DFT results

[SG4] Ta2MoCo(110) (space group No. 123), 4.5 Å film: work function = 4.38 eV
[r²SCAN] LaScNi2Ga2(10-10) (space group No. 164), 3.7 Å film: work function = 4.37 eV
[r²SCAN] BaLaAu4, (11-20)-cut slab, about 7 Å thick (on the ordered crystal's own axes): work function = 3.36 eV
[HSE06] HfZr2NbN4 (space group R3m), (11-20) surface, 4.8 Å film: work function = 3.21 eV